First-principles data

Crystal & Symmetry & System & Method & Remark & Electron affinity [eV] \\
\hline
MgH$_2$OCl$_2$(100) slab & No. 62 & 8.8 Å thick layer & HSE06 hybrid DFT & - & 2.08 \\
beryllium zinc selenide BeZnSe$_2$ & No. 26 & (010) surface, 13.2 Å thick layer & r2SCAN meta-GGA & - & 2.95 \\
SnSSe & No. 186 & two-dimensional (2D) nanosheet, 2L & DFT-LDA & doubtful & 5.93 \\
SnSe & - & Ga substituting for Sn in a sheet, 1 in 18 & r2SCAN meta-GGA & - & 4.02 \\